Simulation summary

With r²SCAN+rVV10, we obtain for the band of the Ge-H stretch of GeH2 bonded to two Si (the lower in wavenumber of 2 such; one mode per cell) at the reacting site before the step Cl* + H* → HCl(g) (with one atom from each of two neighbouring top atoms that aren't dimerised (SiH-Cl and GeH-H); each site atom also has an outer H) on H/Si(001)-(2×1) (fully covered apart from the reacting sites) (2.4 nm² surface cell) (remark: not checked against measurements; this method's intensities are noisy on Si and Ge, and weak ones by twofold or more) an infrared intensity (per cell, field normal to the surface) of 5.0 km/mol.
Calculations on the band of the skeletal bend at CH bonded to two C and Hf (mixed with the bend of CH bonded to two C and Hf; skeletal bend at Hf bonded to five C, two N and O; the higher in wavenumber of 2 such; 2 modes per cell) at the reacting site after the step O-H* + HfCp(NMe2)3 → O-Hf(C5H5)(NMe2)2* + HNMe2 on alpha-cristobalite SiO2 (101) surface carrying 4.9 × 10¹⁴ single silanols/cm² (1.6 nm² surface cell) with DFT (PBEsol) (remark: not checked against measurements; the product may have lower forms; rough, from few k-points) yield an infrared intensity (per cell, summed over both in-plane directions) of 4.2 km/mol.